Computed values

the Nb-Ru-Sn compound Nb$_2$Ru$_3$Sn$_2$ (#160) (300 K) was studied in DFT (r2SCAN), where its lattice thermal conductivity (a) equals 10 W/(m K), its lattice thermal conductivity (b) equals 10 W/(m K) and its lattice thermal conductivity (c) equals 9.7 W/(m K).

Within DFT (r2SCAN), Cs$_2$ZrO$_3$ (caesium zirconate) (#63) (300 K) is found to have a lattice thermal conductivity of 1.7 W/(m K), an isotopically pure lattice thermal conductivity of 1.7 W/(m K), a lattice thermal conductivity in 100 nm grains of 1.6 W/(m K), a lattice thermal diffusivity of 1.0 mm²/s, an isochoric heat capacity of 1.63 MJ/(m³ K) and a heat capacity weighted anharmonic linewidth percent of frequency of 4.9.

antipolar orthorhombic zirconium oxide (600 K) was studied in DFT (r2SCAN), where its lattice thermal conductivity equals 5.5 W/(m K), its isotopically pure lattice thermal conductivity equals 5.6 W/(m K), its lattice thermal conductivity in 100 nm grains equals 4.4 W/(m K), its lattice thermal diffusivity equals 1.6 mm²/s, its isochoric heat capacity equals 3.39 MJ/(m³ K) and its heat capacity weighted anharmonic linewidth percent of frequency equals 3.8.

GaAl2Sb3 (Cc) (at 600 K) was studied in r2SCAN+rVV10, where its lattice thermal conductivity equals 17 W/(m K), its isotopically pure lattice thermal conductivity equals 17 W/(m K), its lattice thermal conductivity in 100 nm grains equals 5.3 W/(m K), its lattice thermal diffusivity equals 12 mm²/s, its isochoric heat capacity equals 1.40 MJ/(m³ K) and its heat capacity weighted anharmonic linewidth percent of frequency equals 1.1.

Within r2SCAN+rVV10, Ca$_3$Cu$_2$O$_4$Br$_2$ (#139) (300 K) is found to have a lattice thermal conductivity of 4.0 W/(m K), an isotopically pure lattice thermal conductivity of 4.1 W/(m K), a lattice thermal conductivity in 100 nm grains of 3.4 W/(m K), a lattice thermal diffusivity of 1.8 mm²/s, an isochoric heat capacity of 2.29 MJ/(m³ K) and a heat capacity weighted anharmonic linewidth percent of frequency of 3.2.

Within r2SCAN+U, Na$_4$CoTeO$_6$ (#13) (300 K) is found to have a lattice thermal conductivity (a) of 3.5 W/(m K), a lattice thermal conductivity (b) of 2.8 W/(m K) and a lattice thermal conductivity (c) of 4.2 W/(m K).

Within DFT (r2SCAN), the hafnium germanide Hf$_5$Ge$_4$ (#62) (600 K) (remark: metallic, and in good metals electrons carry most of the heat; the lattice part leaves out scattering by electrons, so may be too high) is found to have a lattice thermal conductivity (a) of 1.9 W/(m K), a lattice thermal conductivity (b) of 1.8 W/(m K) and a lattice thermal conductivity (c) of 1.7 W/(m K).

Within r2SCAN+U, Lu2Mn2O7 (Fd-3m) (at 300 K) is found to have a lattice thermal conductivity of 4.4 W/(m K), an isotopically pure lattice thermal conductivity of 4.4 W/(m K), a lattice thermal conductivity in 100 nm grains of 2.8 W/(m K), a lattice thermal diffusivity of 1.5 mm²/s, an isochoric heat capacity of 2.88 MJ/(m³ K) and a heat capacity weighted anharmonic linewidth percent of frequency of 2.9.

titanite-type CaAlSiO$_4$F (300 K) was studied in DFT (r2SCAN), where its lattice thermal conductivity (a) equals 8.1 W/(m K), its lattice thermal conductivity (b) equals 7.6 W/(m K) and its lattice thermal conductivity (c) equals 5.9 W/(m K).

Within r2SCAN+U, NiTa2Te2O10 (P-1) (at 600 K) is found to have a lattice thermal conductivity of 2.5 W/(m K), an isotopically pure lattice thermal conductivity of 2.5 W/(m K), a lattice thermal conductivity in 100 nm grains of 2.1 W/(m K), a lattice thermal diffusivity of 0.81 mm²/s, an isochoric heat capacity of 3.04 MJ/(m³ K) and a heat capacity weighted anharmonic linewidth percent of frequency of 4.7.

CoMnTeO$_6$ (#102) (600 K) was studied in r2SCAN+U, where its lattice thermal conductivity (a) equals 9.8 W/(m K), its lattice thermal conductivity (b) equals 9.8 W/(m K) and its lattice thermal conductivity (c) equals 11 W/(m K).

Within DFT (r2SCAN), LaB3O6 (C2/c) (at 300 K) is found to have a lattice thermal conductivity (a) of 7.0 W/(m K), a lattice thermal conductivity (b) of 3.5 W/(m K) and a lattice thermal conductivity (c) of 3.5 W/(m K).

zircon-type ScVO4 (I41/amd) (at 300 K) was studied in DFT (r2SCAN), where its lattice thermal conductivity (a) equals 4.0 W/(m K), its lattice thermal conductivity (b) equals 4.0 W/(m K) and its lattice thermal conductivity (c) equals 3.8 W/(m K).

USr3S6 (R-3c) (temp. 600 K) was studied in r2SCAN+rVV10, where its lattice thermal conductivity (a) equals 1.0 W/(m K), its lattice thermal conductivity (b) equals 1.0 W/(m K) and its lattice thermal conductivity (c) equals 0.78 W/(m K).

Within r2SCAN+rVV10, the barium yttrium indium selenide Ba$_2$YInSe$_5$ (#36) (600 K) is found to have a lattice thermal conductivity (a) of 1.5 W/(m K), a lattice thermal conductivity (b) of 0.57 W/(m K) and a lattice thermal conductivity (c) of 0.71 W/(m K).

Within r2SCAN+rVV10, Sr$_2$ZnAsP (#36) (600 K) is found to have a lattice thermal conductivity (a) of 1.3 W/(m K), a lattice thermal conductivity (b) of 0.53 W/(m K) and a lattice thermal conductivity (c) of 0.88 W/(m K).

Ga2S3 (I41md) (at 600 K) was studied in r2SCAN+rVV10, where its lattice thermal conductivity equals 2.4 W/(m K), its isotopically pure lattice thermal conductivity equals 2.4 W/(m K), its lattice thermal conductivity in 100 nm grains equals 1.5 W/(m K), its lattice thermal diffusivity equals 1.4 mm²/s, its isochoric heat capacity equals 1.68 MJ/(m³ K) and its heat capacity weighted anharmonic linewidth percent of frequency equals 3.7.

Sr$_2$SnO(PO$_4$)$_2$ (#15) (600 K) was studied in DFT (r2SCAN), where its lattice thermal conductivity (a) equals 1.4 W/(m K), its lattice thermal conductivity (b) equals 1.1 W/(m K) and its lattice thermal conductivity (c) equals 1.2 W/(m K).

Within r2SCAN+rVV10, Sb$_2$OSe$_2$ (#12) (300 K) is found to have a lattice thermal conductivity of 2.1 W/(m K), an isotopically pure lattice thermal conductivity of 2.2 W/(m K), a lattice thermal conductivity in 100 nm grains of 1.7 W/(m K), a lattice thermal diffusivity of 1.3 mm²/s, an isochoric heat capacity of 1.59 MJ/(m³ K) and a heat capacity weighted anharmonic linewidth percent of frequency of 5.4.

AgCd2AlTe4 (I-42m) (at 300 K) was studied in r2SCAN+rVV10, where its lattice thermal conductivity (a) equals 2.1 W/(m K), its lattice thermal conductivity (b) equals 2.1 W/(m K) and its lattice thermal conductivity (c) equals 2.1 W/(m K).

r-boron nitride (#160) (600 K) was studied in r2SCAN+rVV10, where its lattice thermal conductivity (a) equals 180 W/(m K), its lattice thermal conductivity (b) equals 180 W/(m K) and its lattice thermal conductivity (c) equals 4.8 W/(m K).

Within DFT (r2SCAN), GaVO$_4$ (gallium vanadate) (#12) (300 K) is found to have a lattice thermal conductivity of 5.2 W/(m K), an isotopically pure lattice thermal conductivity of 5.2 W/(m K), a lattice thermal conductivity in 100 nm grains of 3.7 W/(m K), a lattice thermal diffusivity of 2.0 mm²/s, an isochoric heat capacity of 2.67 MJ/(m³ K) and a heat capacity weighted anharmonic linewidth percent of frequency of 4.3.

Sm$_3$(BO$_3$)S$_3$ (#2) (600 K) was studied in DFT (r2SCAN), where its lattice thermal conductivity equals 1.7 W/(m K), its isotopically pure lattice thermal conductivity equals 1.7 W/(m K), its lattice thermal conductivity in 100 nm grains equals 1.3 W/(m K), its lattice thermal diffusivity equals 0.76 mm²/s, its isochoric heat capacity equals 2.19 MJ/(m³ K) and its heat capacity weighted anharmonic linewidth percent of frequency equals 4.8.

the manganese aluminum telluride MnAl$_2$Te$_4$ (#82) (600 K) was studied in r2SCAN+rVV10, where its lattice thermal conductivity (a) equals 2.0 W/(m K), its lattice thermal conductivity (b) equals 2.0 W/(m K) and its lattice thermal conductivity (c) equals 2.5 W/(m K).

ScPS$_4$ (scandium thiophosphate) (#2) (600 K) was studied in r2SCAN+rVV10, where its lattice thermal conductivity equals 1.7 W/(m K), its isotopically pure lattice thermal conductivity equals 1.7 W/(m K), its lattice thermal conductivity in 100 nm grains equals 1.4 W/(m K), its lattice thermal diffusivity equals 0.97 mm²/s, its isochoric heat capacity equals 1.80 MJ/(m³ K) and its heat capacity weighted anharmonic linewidth percent of frequency equals 3.9.

Within r2SCAN+U, åkermanite-type Sr$_2$CoSi$_2$O$_7$ (600 K) is found to have a lattice thermal conductivity (a) of 1.4 W/(m K), a lattice thermal conductivity (b) of 1.4 W/(m K) and a lattice thermal conductivity (c) of 1.1 W/(m K).

the calcium cobalt scandium oxide Ca$_3$CoScO$_6$ (#167) (600 K) was studied in r2SCAN+U, where its lattice thermal conductivity (a) equals 3.4 W/(m K), its lattice thermal conductivity (b) equals 3.4 W/(m K) and its lattice thermal conductivity (c) equals 7.1 W/(m K).

Within DFT (r2SCAN), YNbO$_4$ (yttrium niobate) (#141) (300 K) is found to have a lattice thermal conductivity of 3.4 W/(m K), an isotopically pure lattice thermal conductivity of 3.4 W/(m K), a lattice thermal conductivity in 100 nm grains of 2.9 W/(m K), a lattice thermal diffusivity of 1.5 mm²/s, an isochoric heat capacity of 2.20 MJ/(m³ K) and a heat capacity weighted anharmonic linewidth percent of frequency of 4.4.

MnCaP2O7 (P-1) (temp. 300 K) was studied in r2SCAN+U, where its lattice thermal conductivity (a) equals 1.9 W/(m K), its lattice thermal conductivity (b) equals 2.5 W/(m K) and its lattice thermal conductivity (c) equals 2.4 W/(m K).

Within DFT (r2SCAN), SrSnSi$_3$O$_9$ (#188) (600 K) is found to have a lattice thermal conductivity of 2.2 W/(m K), an isotopically pure lattice thermal conductivity of 2.2 W/(m K), a lattice thermal conductivity in 100 nm grains of 1.8 W/(m K), a lattice thermal diffusivity of 0.82 mm²/s, an isochoric heat capacity of 2.68 MJ/(m³ K) and a heat capacity weighted anharmonic linewidth percent of frequency of 3.5.

the gadolinium lutetium oxide Gd$_5$Lu$_3$O$_{12}$ (#24) (600 K) was studied in DFT (r2SCAN), where its lattice thermal conductivity (a) equals 5.0 W/(m K), its lattice thermal conductivity (b) equals 5.1 W/(m K) and its lattice thermal conductivity (c) equals 4.9 W/(m K).

schafarzikite-type NiSb$_2$O$_4$ (300 K) was studied in r2SCAN+U, where its lattice thermal conductivity (a) equals 2.7 W/(m K), its lattice thermal conductivity (b) equals 2.7 W/(m K) and its lattice thermal conductivity (c) equals 3.7 W/(m K).